formula	space group	method	result
ScNiP	P-6m2	r²SCAN	average volume per atom 14.8 Å³/atom
N<sub>2</sub>S<sub>3</sub>Cl<sub>2</sub> (chlorothiodithiazyl chloride)	P2<sub>1</sub>	HSE	computed smallest valence-to-conduction band separation at the same k-point 2.44 eV